Calculated properties

With r2SCAN+U, we obtain for TiCoFrOF5 (space group Imma, no. 74) a mean atoms-in-molecules (AIM) charge on Fr of 0.96 e, a mean atoms-in-molecules (AIM) charge on Co of 1.57 e, a mean atoms-in-molecules (AIM) charge on Ti of 2.50 e, a mean atoms-in-molecules (AIM) charge on O of -1.16 e and a mean atoms-in-molecules (AIM) charge on F of -0.77 e. Calculations on AmV(PO4)2 (space group C2/m) with r2SCAN+U yield a hole effective mass perpendicular to the bc plane of 9.0 m_e, an effective mass of holes in the b direction of 19 m_e and a m*h,∥c of 31 m_e. With r2SCAN+rVV10, we obtain for C18H54B2P2Si4 (space group P-1) a hole mass 16° off the c-axis of 15 m_e. With r²SCAN, we obtain for cerium chromium germanide (CeCrGe3) (space group P63/mmc, no. 194) a logarithmic volume derivative of the magnetic moment of 1.25 and a bulk modulus (K) of 79.2 GPa. With r²SCAN, we obtain for Y3Pd2Ga9 intermetallic (space group Immm, no. 71) a Bader volume averaged over Y sites of 15.8 Å^3, a Bader volume averaged over Pd sites of 20.0 Å^3 and a Bader volume averaged over Ga sites of 18.2 Å^3. With r²SCAN, we obtain for La3BeAlS7 (space group P63) a dE_g/dP of -43.7 meV/GPa, a calculated band-gap deformation potential dE_g/d ln V of 2.52 eV, a calculated aV (lowest direct gap) of 2.05 eV and a bulk modulus (K) of 57.6 GPa. With r2SCAN+U, we obtain for AgFeSe2O8 (space group C2/m, no. 12) a bulk modulus K of 45 GPa. With r2SCAN + spin-orbit coupling, we obtain for CaGeF6 (space group Fm-3m, no. 225) a valence-band split-off energy of 0.033 eV, a hole-band spin splitting of 0.00 meV, a valence-band spin-splitting coefficient α of 0.00 eV Å, a conduction band spin-splitting energy of 0.00 meV and a linear spin-splitting coefficient of the conduction band of 0.00 eV Å. With r²SCAN, we obtain for Pd2NiGa (space group Fm-3m) an unscreened plasma energy of the conduction electrons of 4.48 eV, a solar-weighted absorptance of an optically thick sample of 40 %, a fraction of daylight transmitted by a 10-nm-thick film of 27 % and a mean interband ε″ (800–2500 nm) of 38. With r²SCAN, we obtain for CuGaCr4S8 (space group F-43m) a number of electrons in occupied 3d states per Cu atom of 9.7, an occupied Cu 3d band centre relative to the VBM of -1.56 eV, a number of electrons in occupied 4s states per Ga atom of 1.0, an occupied Ga 4s band centre relative to the VBM of -8.55 eV, a number of electrons in occupied 4p states per Ga atom of 1.6 and a number of electrons in occupied 3d states per Cr atom of 4.7. With r²SCAN, we obtain for TiCrAg intermetallic (space group P4/nmm, no. 129) a resistivity–mean free path product along the worst axis of 60.1 ×10⁻¹⁶ Ω m². Calculations on ScRh4Zn8 intermetallic (space group I4/mmm, no. 139) with r²SCAN yield a bulk modulus K of 130 GPa.